Computed values

| Formula | Space group | Functional | Calculated E_g [eV] |
|---|---|---|---|
| Hg2ZrF8 | I-42m | hybrid DFT (HSE06) | 4.55 |
| Be2ThSe4 | Cccm | hybrid DFT (HSE06) | 1.92 |